Calculated properties

compound; space group; system; functional; remark; result; measured
W3MoS8; Imm2, No. 44; -1% biaxial strain in the (010) plane; DFT (LDA); -; "directional harmonic mean hole mass ⟨1/mh*⟩⁻¹ 0.652 m₀; strain energy 3.431 meV/atom; mean in-plane stress (negative in compression) -3.319 GPa"; -
SnGe3O8; Immm, No. 71; +0.8% uniaxial strain along [010]; DFT-PBEsol; -; "d_max from O to its first coordination shell 2.032 Å; mean lateral strain ε_lat -0.102 %"; -
Ga2TeSe; P63mc, No. 186; -; PBE+D3(BJ); -; bulk modulus B 29 GPa; -
CdZnTe2; R3m; -3% biaxial strain in the (0001) plane; DFT-PBE; -; calculated energy band gap 0.77 eV; -
3C-GaP; -; -; DFT-PBE; -; static dielectric constant 12.9; static permittivity 11.1 (cubic)
SnTi2Ba3O9; Cmmm, No. 65; -1.2% uniaxial strain along [100]; DFT-PBE; -; volume 13.4 Å3/atom; -
θ-Al2O3; C2/m, No. 12; +3% biaxial strain in the (001) plane, other dimensions held; rigid-ion Morse (force field); -; lowest zone-centre optic mode frequency (negative when imaginary) 175.4 cm^-1; -
NiRuSi4; R-3m, No. 166; at 9 GPa; DFT-r2SCAN; -; calculated energy band gap 0.00 eV; -
Mg5PbS3Se3; Cm, No. 8; -; LAK; doubtful: it includes the strain energy of another functional's geometry; formation energy per atom -1.36 eV per atom; -
YbPdBi; F-43m; -; SevenNet-l3i5 (machine-learned potential); -; formation energy per atom -0.80 eV per atom; -
Li6F5Br; P2/m; at 4 GPa; DFT-PBE; -; electron band mass 0.80 m₀; -
GaAlInAs3; Cm, No. 8; -; r2SCAN+D3(BJ); -; electron band mass 0.06 m₀; -
AlTi; P-6m2, No. 187; +2% biaxial strain in the (0001) plane; DFT-PBE; without LO-TO splitting; highest Γ-point phonon frequency 338 cm^-1; -
Ga3AlCdMgS8; R3m, No. 160; -; DFT-PBEsol; doubtful; directional harmonic mean hole mass ⟨1/mh*⟩⁻¹ 0.804 m₀; -
PbBi2Ca; P4/mmm, No. 123; on the lattice of LaBi2Pb; DFT-PBEsol; -; bulk modulus B 45 GPa; -
B4P2AsSb; Pmm2, No. 25; -; DFT-r2SCAN; -; formation energy per atom -0.10 eV per atom; -